Simulation summary

formula; space group; theory; field gradient Vzz (Fe) [×10²¹ V/m²]; field gradient's asymmetry (Fe)
Cr5FeRh6; Immm; r2SCAN; -1.39; 0.86